Si(100)-(2×1), with one Cl on each dimer atom, etch step (*O)2(*SiCl)SiCl + HCl(g) → (*O)2SiCl2 + *SiHCl (HCl breaking the Si-Si dimer bond; O inserted in two of its back bonds), 1.18 nm² cell; r2SCAN+rVV10; bond distance of the new Si–Cl bond in the final state 2.01 Å; bond distance of the new Si–H bond in the final state 1.47 Å